Computed values

HSE06 gives BaSrSb$_2$O$_4$Cl$_2$ (Amm2, orthorhombic) (remark: doubtful: it includes the strain energy of another functional's geometry) an enthalpy of mixing ΔH$_{mix}$ from the Cmcm end members SrSbO$_2$Cl and BaSbO$_2$Cl of 4.033 meV per atom.